Simulation summary

PbCaTe2 (P4/mmm); TASK; average electron effective mass: 0.16 m_0
barium zirconate (P21/m); r2SCAN; average electron effective mass: 0.57 m_0
Pb4Cd2Se3S3 (P1); WC (remark: doubtful); average electron effective mass: 0.22 m_0
SnGe2Si3N8 (Cc); HSE06; average electron effective mass: 0.36 m_0
Pb4MgS3Se2 (I4/mmm); rev-vdW-DF2; average electron effective mass: 0.18 m_0
nitrogen dioxide (P-1), P = 1.5 GPa; r2SCAN+D3(BJ) (remark: doubtful); average electron effective mass: 2.71 m_0
C4H9NO4Se (Pc), P = 4.5 GPa; HSE06+D3(BJ); average electron effective mass: 1.74 m_0
PtSrO3 (P6322); r2SCAN (remark: doubtful: the result may have an error that comes from the set-up or the analysis); average electron effective mass: 1.59 m_0
SnZrSi2O8 (I-4), -3% equibiaxial strain in (001); mBJ; average electron effective mass: 0.63 m_0
GaCd2LiS4 (I-4), +4.5% equibiaxial strain in (001); HSE06; average electron effective mass: 0.22 m_0
C6Cl2N4S2 (P21/c), P = 6 GPa; r2SCAN+SOC; average electron effective mass: 1.27 m_0
BiCs3As6Se12 (P-3); MS1; average electron effective mass: 0.41 m_0
CoZnC4N4Se4 (I-4); r2SCAN; average electron effective mass: 2.41 m_0
Cs3Rb2CuBiSb (R3m); PBEsol; average electron effective mass: 0.17 m_0
ordered In0.5Al0.5S (I-42d); LDA (remark: doubtful: it relaxed to a cell whose proportions differ from the given one's by over 8%); average electron effective mass: 0.32 m_0
GeSi2O6 (C222), +0.8% equibiaxial strain in (001); PBEsol; average electron effective mass: 0.54 m_0
barium molybdate (I41/amd); r2SCAN-L; average electron effective mass: 1.19 m_0
pseudowollastonite-type strontium metasilicate, -1.5% equibiaxial strain in (010); r2SCAN; average electron effective mass: 0.47 m_0
Cd2Pb3S5 (R-3m); PBEsol (remark: doubtful); average electron effective mass: 0.19 m_0
GaInLi2Te4 (I-42m); r2SCAN (remark: doubtful); average electron effective mass: 0.16 m_0
Si2CN4 (Aea2), -4.5% biaxial strain in the (010) plane; HSE06; average electron effective mass: 0.75 m_0
Ni2Li2TeO6 (C2/m); HSE06 (remark: not the ground state); average electron effective mass: 0.60 m_0
SrLiSb (P63/mmc); WC; average electron effective mass: 0.31 m_0
Zn2CdMg2S5 (I-4m2); r2SCAN; average electron effective mass: 0.23 m_0